Computed values

| compound | symmetry | theory | result |
|---|---|---|---|
| Cd5TeS4 | I-4m2 | r²SCAN+rVV10 | stiffness matrix element C11 86.3 GPa; stiffness matrix element C12 38.2 GPa; stiffness matrix element C13 52.2 GPa; stiffness matrix element C33 65.0 GPa; stiffness matrix element C44 21.2 GPa; stiffness matrix element C66 9.4 GPa |
| Sr₁₂RhAu₆ | No. 148 | DFT-r2SCAN | formation enthalpy -0.55 eV per atom |
| Cs₂CeAs₂O₆ | No. 12 | r²SCAN+rVV10 shifted to the HSE06 gap | index of refraction at 589 nm for light polarized 48° from the c-axis 1.95; refractive index n along [010] at λ = 589 nm 2.19; refractive index at 589 nm in a direction 10° from the a axis 2.20 |
| Rb₂Zr(PO₄)₂ | No. 147 | r²SCAN shifted to the HSE06 gap | refractive index extrapolated to infinite wavelength 1.59; ε_inf 2.53; refractive index n (λ = 589 nm) 1.61; long-wavelength Δn 0.006; Δn at 589 nm 0.007; Abbe's number 53 |
| Ba3In3Sn8 | Immm | DFT-r2SCAN | optical reflectivity R at 450 nm 60 %; optical reflectivity R at 550 nm 62 %; optical reflectivity R at 633 nm 65 %; optical reflectivity R at 650 nm 66 % |
| BaPt2ZnIn | I-4m2 | DFT-r2SCAN | optical dielectric constant (real part, 633 nm) -4.7; imaginary dielectric function ε_2(633 nm) 11 |
| CaZnGa₆ | No. 123 | DFT-r2SCAN | worst-axis resistivity scaling figure of merit ρ_0 × λ 32.7 ×10⁻¹⁶ Ω m² |
| Y₃Mg₃RhCu₂ | No. 189 | DFT-r2SCAN | V/N 21.2 Å³ per atom |
| TiTa3O6 | R-3 | r²SCAN+U | EFG V_zz (Ti) 1.51 ×10²¹ V/m²; EFG asymmetry parameter η at the Ti site 0.00; magnitude of C_Q(Ti) 8.99 MHz; highest zero-field quadrupole resonance frequency of the Ti nuclei 1.93 MHz; EFG V_zz (Ta) 15.0 ×10²¹ V/m²; EFG asymmetry parameter η at the Ta site 0.94 |
| C₁₆H₉F₄IN₄O | No. 2 | r²SCAN+rVV10 | mean C Bader volume 9.4 Å3; mean H Bader volume 5.6 Å3; mean O Bader volume 17.1 Å3; mean N Bader volume 14.2 Å3; mean I Bader volume 42.8 Å3; mean F Bader volume 14.9 Å3 |
| CuIn5Te8 | P-42m | r²SCAN+rVV10 | mean Cu Bader volume 17.4 Å3; mean In Bader volume 24.7 Å3; mean Te Bader volume 42.1 Å3 |
| Sc₅Si₂Bi₂ | No. 64 | DFT-r2SCAN | EFG V_zz (Si) 2.50 ×10²¹ V/m²; EFG asymmetry parameter η at the Si site 0.41; EFG V_zz (Bi) -8.39 ×10²¹ V/m²; EFG asymmetry parameter η at the Bi site 0.87; magnitude of C_Q(Bi) 85.7 MHz; highest zero-field quadrupole resonance frequency of the Bi nuclei 13.4 MHz |